Compound; Symmetry; Theory; Calculated energy band gap [eV]; expt.
Pt2GaSn2; P63/mmc; r2SCAN; 0.0; -
BiMgVO5; P21/c; DD-r2SCANH with spin-orbit coupling; 5.2; -
Ba2 In1 N1; P21/m, monoclinic; r2SCAN+rVV10; 0.0; -
CsLiH2; Cmce; r2SCAN; 3.8; -
As2 Ce1 Li2; P-3m1, trigonal; HSE06; 1.2; -
As1 Ca4 Cl5; C2/m, monoclinic; HSE06; 2.5; -
Ga1 Na1 P2 S6; P312, trigonal; HSE06; 2.4; -
CsB4CN3; Cmcm; r2SCAN; 1.6; -
Cl2 Pd1 S6; P21/c, monoclinic; an optimally tuned hybrid with spin-orbit coupling; 4.0; -
luzonite Ga3AlAs4; -; r2SCAN+rVV10; 1.4; Ga0.75Al0.25As (alloy, F-43m): band gap 1.81 eV (film, 300 K, direct, reflectivity)
Hg1 O8 Pt1 V2; C2/m, monoclinic; HSE06; 3.4; -
CsNbB2O6; Pmn21; r2SCAN+rVV10; 3.7; -
Ga1 Se1 Zr1; P4/nmm, tetragonal; r2SCAN+rVV10; 0.0; -
o'-P2O5; Pnma, orthorhombic; r2SCAN; 6.2; P2O5 (amorphous): optical gap 8.6 eV (UV absorption edge)
Cl1 F5 Te1; P1, triclinic; HSE06; 4.9; -
Ba2 Cl2 Hg1 O2; Cmce, orthorhombic; HSE06; 3.5; -
NaYPo2; R-3m; r2SCAN+rVV10; 1.2; -
F6 Hg1 Zn2; Pnma, orthorhombic; r2SCAN+rVV10; 2.5; -
ThCuAsO; P4/nmm; HSE06; 0.0; -
In1 O7 Tc1 Te1; P-3, trigonal; HSE06+D3; 3.4; -
I1 La1 Po1; P21/c, monoclinic; HSE06; 2.2; -
CsCuSnF6; I-4m2; HSE06; 2.9; -
Li8 O10 P2; C2/m, monoclinic; HSE06; 5.9; -
Ba1 O5 Ra2 Ti1; Fmmm, orthorhombic; r2SCAN; 3.0; -